Calculated properties

At the RPBE//rev-vdW-DF2 level, the elementary step MoOCl4* → MoCl4* + O* on Si-covered Mo(110) with 10.7 preadsorbed Si atoms per nm² (A = 1.12 nm²) shows a transition-state energy referenced to the vapor-phase reactant of -0.72 eV and a change in transition-state energy from the clean surface, with both energies relative to the gas of 3.04 eV. According to rev-vdW-DF2, the reaction HCOOH* → HCO* + OH* on Ru(0001) precovered with 1.9 (Cp) per nm² (A = 1.59 nm²) (remark: this method missed its lab check on clean surfaces' barriers; any barrier to entering the layer is left out; a reactant or product has no intact minimum) has a transition-state energy referenced to the vapor-phase reactant of -0.71 eV. At the optB88-vdW//rev-vdW-DF2 level, the elementary step HCOOH* → COOH* + H* on Cl-covered Rh(111) with 6.0 preadsorbed Cl atoms per nm² (A = 1.01 nm²) (remark: the same calculation in rev-vdW-DF2 missed its lab check on clean surfaces' barriers; any barrier to entering the layer is left out) shows a transition-state energy referenced to the vapor-phase reactant of -0.18 eV.